According to r2SCAN, an O atom (of a hydroxyl; neighbours Zn at 1.99 Å (which has 4 O), Zn at 2.04 Å (3 O), In at 2.40 Å (6 O); H at 0.995 Å; 1.0 Å from the defect) at interstitial H (charge -1; as a hydroxyl; nearest metals Zn at 2.4 Å, Zn at 2.4 Å, Zn at 2.5 Å, In at 2.8 Å and In at 2.9 Å) in In-Ga-Zn oxide (amorphous, 3:1:2 metal atomic ratio) (remark: not checked against measurements; a learned potential made the glass; metals trap two of the electrons, and in HSE06 such forms are almost never as stable as charge +1; without the cell's charged background, about 0.2 eV higher per unit of positive charge; with the core hole its sign may differ) has an O 1s XPS binding energy shift (initial-state approximation) referenced to the mean of all O sites in the defect-free film of 0.31 eV and a defect-induced initial-state shift in the O 1s binding energy of the same atom of -0.04 eV.